PBEsol on HSE06 geometries run on corundum (alumina), Cl-for-O substitution paired with a Ca-for-Al substitution, q = +2, S = 1, approximate C1 symmetry finished: integrated spin density summed over all Al sites = -0.01 electrons, integrated spin density summed over all Ca sites = 0.03 electrons, integrated spin density summed over all Cl sites = 0.02 electrons, integrated spin density summed over all O sites = 1.95 electrons